Calculated properties

Formula, Space group, System, Theory, Remark, Result
osmium, P6₃/mmc, "under uniaxial tension along [10-10], all other stress components relaxed", RPBE, -, true stress σ at a tensile strain of 1% 5.98 GPa; true stress σ at a tensile strain of 2.5% 14.1 GPa; true stress σ at a tensile strain of 5% 25.5 GPa; true stress σ at a tensile strain of 7.5% 34.4 GPa; true stress σ at a tensile strain of 10% 41.0 GPa; true stress σ at a tensile strain of 12.5% 45.3 GPa
trimolybdenum silicide, Pm-3n, "Cr₃Si-type, uniaxial tension along [111], other stress components relaxed", r2SCAN, -, true stress σ at a tensile strain of 1% 3.05 GPa; true stress σ at a tensile strain of 2.5% 7.37 GPa; true stress σ at a tensile strain of 5% 13.9 GPa; true stress σ at a tensile strain of 7.5% 19.5 GPa; true stress σ at a tensile strain of 10% 24.2 GPa; true stress σ at a tensile strain of 12.5% 27.9 GPa
zirconium dioxide, Pca2₁, "polar o-phase (b < c < a setting), uniaxial tensile stress along [001], lateral stresses relaxed", r2SCAN, -, true stress σ at a tensile strain of 1% 3.29 GPa; true stress σ at a tensile strain of 2.5% 8.24 GPa; true stress σ at a tensile strain of 5% 15.9 GPa; true stress σ at a tensile strain of 6.2% 18.9 GPa; true stress σ at a tensile strain of 7.5% 21.3 GPa; true stress σ at a tensile strain of 7.9% 21.4 GPa
WC, P-6m2, "WC-type structure, under a constant hydrostatic tension of 2 GPa, in tension along [2-1-10], other stresses relaxed, stress and strain counted from the hydrostatic state", PBEsol, -, true stress σ at a tensile strain of 15% 57.4 GPa; true stress σ at a tensile strain of 17.5% 61.5 GPa; true stress σ at a tensile strain of 20% 64.3 GPa; true stress σ at a tensile strain of 22.5% 65.5 GPa; true stress σ at a tensile strain of 25% 65.5 GPa; true stress σ at a tensile strain of 27.5% 64.9 GPa
zinc telluride, F-43m, "under uniaxial tension along [111], all other stress components relaxed", PBEsol, -, true stress σ at a tensile strain of 1% 0.81 GPa; true stress σ at a tensile strain of 2.5% 1.97 GPa; true stress σ at a tensile strain of 5% 3.85 GPa; true stress σ at a tensile strain of 7.5% 5.55 GPa; true stress σ at a tensile strain of 10% 6.98 GPa; true stress σ at a tensile strain of 12.5% 8.01 GPa
BTO, P4mm, "tetragonal perovskite cell, [101] tension, otherwise stress-free", PBEsol, "in r2SCAN the structure is unstable, or nearly so, even before it's strained", true stress σ at a tensile strain of 10% 8.87 GPa; true stress σ at a tensile strain of 11.2% 9.35 GPa; true stress σ at a tensile strain of 11.9% 9.51 GPa
hafnium monocarbide, Fm-3m, "under uniaxial tension along [110], all other stress components relaxed", r2SCAN, -, true stress σ at a tensile strain of 15% 48.2 GPa
Ge, Fd-3m, "ordered alloy with Mg on 1 of 16 Ge sites, neutral Ge15Mg cell of symmetry F-43m, in tension along [111], other stresses relaxed", PBEsol, -, true stress σ at a tensile strain of 15% 10.1 GPa; true stress σ at a tensile strain of 16.2% 10.4 GPa; true stress σ at a tensile strain of 17.5% 10.4 GPa; true stress σ at a tensile strain of 20% 10.4 GPa; true stress σ at a tensile strain of 22.5% 10.2 GPa; true stress σ at a tensile strain of 25% 9.09 GPa
ruthenium monosilicide, Pm-3m, "under uniaxial tension along [210], all other stress components relaxed", PBEsol, -, true stress σ at a tensile strain of 1% 2.90 GPa; true stress σ at a tensile strain of 2.5% 7.37 GPa; true stress σ at a tensile strain of 5% 14.4 GPa
tantalum trialuminide, I4/mmm, "D0_22, constant P = 8 GPa, tension ∥ [001], other stress components relaxed, stress and strain relative to the hydrostatically compressed cell", RPBE, past the first instability in r2SCAN, true stress σ at a tensile strain of 17.5% 33.3 GPa; true stress σ at a tensile strain of 20% 35.0 GPa; true stress σ at a tensile strain of 22.5% 36.1 GPa; true stress σ at a tensile strain of 25% 36.7 GPa; true stress σ at a tensile strain of 27.5% 36.8 GPa; true stress σ at a tensile strain of 30% 36.6 GPa
gallium(III) nitride, F-43m, "under uniaxial tension along [110], all other stress components relaxed", PBEsol, -, true stress σ at a tensile strain of 15% 27.8 GPa; true stress σ at a tensile strain of 17.5% 29.9 GPa; true stress σ at a tensile strain of 20% 31.4 GPa; true stress σ at a tensile strain of 22.5% 32.3 GPa; true stress σ at a tensile strain of 25% 32.6 GPa; true stress σ at a tensile strain of 27.5% 32.4 GPa
indium(III) phosphide, F-43m, "ordered alloy with Te on 1 of 8 P sites, electrically neutral F-43m cell of In₈P₇Te, tensile test along [111], fully relaxed apart from the imposed strain", RPBE, -, true stress σ at a tensile strain of 15% 7.19 GPa; true stress σ at a tensile strain of 16.2% 7.06 GPa; true stress σ at a tensile strain of 17.5% 6.61 GPa
platinum dialuminide, Fm-3m, "fluorite structure, [100] tension superimposed on a constant hydrostatic tension of 2 GPa, other stress components relaxed, stress and strain relative to the hydrostatic state", PBEsol, past the first instability in r2SCAN, true stress σ at a tensile strain of 25% 20.1 GPa; true stress σ at a tensile strain of 27.5% 22.3 GPa; true stress σ at a tensile strain of 30% 24.5 GPa; true stress σ at a tensile strain of 32.5% 26.8 GPa; true stress σ at a tensile strain of 35% 28.9 GPa; true stress σ at a tensile strain of 37.5% 30.8 GPa
magnesium fluoride, P4₂/mnm, "rutile-type structure, uniaxial tension along [001], other stresses relaxed", RPBE, past the first instability in r2SCAN, true stress σ at a tensile strain of 35% 17.4 GPa; true stress σ at a tensile strain of 37.5% 17.1 GPa
Sn₄Ni₃, C2/m, "Ni₃Sn₄-type structure, b < c < a setting, β = 105°, uniaxial tension along [100], all other stress components relaxed", r2SCAN, -, true stress σ at a tensile strain of 13.1% 12.4 GPa; true stress σ at a tensile strain of 13.8% 12.4 GPa; true stress σ at a tensile strain of 14.1% 11.9 GPa; true stress σ at a tensile strain of 14.4% 8.99 GPa; true stress σ at a tensile strain of 15% 8.56 GPa
pentatitanium trisilicide, P6₃/mcm, "Mn₅Si₃-type, uniaxial tension along [2-1-10], other stress components relaxed", PBEsol, -, true stress σ at a tensile strain of 1% 2.40 GPa; true stress σ at a tensile strain of 2.5% 5.84 GPa; true stress σ at a tensile strain of 5% 11.1 GPa; true stress σ at a tensile strain of 7.5% 15.7 GPa; true stress σ at a tensile strain of 10% 19.8 GPa; true stress σ at a tensile strain of 12.5% 23.1 GPa
BAs, F-43m, "under a constant hydrostatic pressure of 8 GPa, in tension along [111], other stresses relaxed, stress and strain counted from the hydrostatic state", r2SCAN, -, true stress σ at a tensile strain of 15% 36.8 GPa; true stress σ at a tensile strain of 17.5% 37.2 GPa; true stress σ at a tensile strain of 18.8% 36.5 GPa; true stress σ at a tensile strain of 20% 35.4 GPa
aluminium phosphide, F-43m, "under uniaxial tension along [100], all other stress components relaxed", r2SCAN, -, true stress σ at a tensile strain of 1% 0.96 GPa; true stress σ at a tensile strain of 2.5% 2.48 GPa; true stress σ at a tensile strain of 5% 5.18 GPa; true stress σ at a tensile strain of 7.5% 8.08 GPa; true stress σ at a tensile strain of 10% 11.1 GPa; true stress σ at a tensile strain of 12.5% 14.2 GPa
hafnia, Pca2₁, "polar o-phase (b < c < a setting), uniaxial tensile stress along [100], lateral stresses relaxed", PBEsol, -, true stress σ at a tensile strain of 5.9% 12.8 GPa; true stress σ at a tensile strain of 6.2% 11.3 GPa; true stress σ at a tensile strain of 7.5% -2.51 GPa
silicon dioxide, P4₁2₁2, "α-cristobalite structure, tension along [100] under uniaxial stress", RPBE, -, true stress σ at a tensile strain of 33.8% 41.5 GPa
cobalt aluminide, Pm-3m, "uniaxial tension along [111] superimposed on a constant hydrostatic pressure of 4 GPa, other stress components relaxed, stress and strain relative to the hydrostatic state", r2SCAN, "run without spin, though a magnetic state lies lower at the highest stress", true stress σ at a tensile strain of 1% 3.97 GPa; true stress σ at a tensile strain of 2.5% 9.25 GPa; true stress σ at a tensile strain of 5% 16.7 GPa; true stress σ at a tensile strain of 7.5% 22.5 GPa; true stress σ at a tensile strain of 10% 26.9 GPa; true stress σ at a tensile strain of 12.5% 30.2 GPa
titanium disilicide, Cmcm, "C49-type, a < c < b, tensile loading in the [010] direction, all other stress components zero", RPBE, -, true stress σ at a tensile strain of 27.5% 18.8 GPa
platinum silicide, Pnma, "MnP structure with b < a < c, under uniaxial tensile stress in the [010] direction", RPBE, "in r2SCAN the structure is unstable, or nearly so, even before it's strained", true stress σ at a tensile strain of 15% 16.1 GPa; true stress σ at a tensile strain of 16.2% 15.8 GPa; true stress σ at a tensile strain of 17.5% 14.2 GPa
aluminum antimonide, F-43m, "under uniaxial tension along [111], all other stress components relaxed", RPBE, -, true stress σ at a tensile strain of 1% 0.85 GPa; true stress σ at a tensile strain of 2.5% 2.09 GPa; true stress σ at a tensile strain of 5% 4.03 GPa; true stress σ at a tensile strain of 7.5% 5.73 GPa; true stress σ at a tensile strain of 10% 7.14 GPa; true stress σ at a tensile strain of 12.5% 8.17 GPa
beryllium selenide, F-43m, "under uniaxial tension along [111], all other stress components relaxed", r2SCAN, -, true stress σ at a tensile strain of 1% 1.60 GPa; true stress σ at a tensile strain of 2.5% 3.87 GPa; true stress σ at a tensile strain of 5% 7.29 GPa; true stress σ at a tensile strain of 7.5% 10.1 GPa; true stress σ at a tensile strain of 10% 12.0 GPa; true stress σ at a tensile strain of 12.5% 12.7 GPa
copper, Fm-3m, "ordered alloy with Ta on 1 of 16 Cu sites, Cu₁₅Ta (neutral, Im-3m), loaded in tension along [110] with the transverse and shear stresses relaxed", PBEsol, -, true stress σ at a tensile strain of 10% 2.85 GPa
molybdenum, Im-3m, "ordered alloy with Au on 1 of 16 Mo sites, uncharged Mo₁₅Au ordered cell, symmetry Pm-3m, pulled along [100] under uniaxial stress", r2SCAN, -, true stress σ at a tensile strain of 12.5% 21.7 GPa; true stress σ at a tensile strain of 15% 20.6 GPa
Mo3Al, Pm-3n, "Cr3Si-type structure, in tension along [110], other stresses relaxed", r2SCAN, -, true stress σ at a tensile strain of 1% 3.02 GPa; true stress σ at a tensile strain of 2.5% 7.25 GPa; true stress σ at a tensile strain of 5% 13.5 GPa; true stress σ at a tensile strain of 7.5% 18.8 GPa; true stress σ at a tensile strain of 10% 23.1 GPa; true stress σ at a tensile strain of 12.5% 26.4 GPa